Calculated properties

Ba4ZrO6 (barium zirconium oxide) [R-3c] was studied in DD-r²SCANH with spin-orbit coupling, where its theoretical energy gap equals 5.50 eV.

Ni6AlSi (nickel aluminum silicide) [P4/mmm] was studied in OFR2, where its theoretical energy gap equals 0.00 eV.

Within HSE06, La7LuNb24O72 (lanthanum lutetium niobium oxide) [Cm] is found to have a theoretical energy gap of 3.30 eV.

LiBSe2 [I-42d] was studied in HSE06, where its theoretical energy gap equals 2.83 eV.

Within r²SCAN+rVV10, TlSn4S8 (thallium tin sulfide) [C2/m] is found to have a theoretical energy gap of 0.00 eV.

Ba24RuMo7O48 (barium ruthenium molybdenum oxide) [P-1] was studied in HSE06, where its theoretical energy gap equals 1.58 eV.

Within HSEsol, Ba1 O9 Te1 W2 [Pnma] is found to have a theoretical energy gap of 4.18 eV.

half-Heusler TiPtGe (start: r²SCAN) was studied in GW (G₀W₀@r²SCAN), where its theoretical energy gap equals 1.19 eV.

P-gold(I) bromide was studied in DD-r²SCANH with spin-orbit coupling, where its theoretical energy gap equals 2.90 eV.

Within HSE06 with spin-orbit coupling, Ag2 Cu1 P1 Te4 [I-4] is found to have a theoretical energy gap of 0.33 eV.

Within HSE06, SbC2N2H5F6 [P21/c] is found to have a theoretical energy gap of 7.01 eV.

Eu2MgGa3 [Cm] was studied in r²SCAN, where its theoretical energy gap equals 0.00 eV.

BeSc28Zr4N32 (beryllium scandium zirconium nitride) [P-43m] (spin-unpolarized) was studied in r²SCAN, where its theoretical energy gap equals 0.00 eV.

Ta4Tc [R-3m] was studied in r²SCAN, where its theoretical energy gap equals 0.00 eV.

Within HSE06, CaFe3O5 (calcium iron oxide) [Cmcm] is found to have a theoretical energy gap of 0.49 eV.

Mg18Zn8WO27 (magnesium zinc tungsten oxide) [R-3m] was studied in HSE06, where its theoretical energy gap equals 0.00 eV.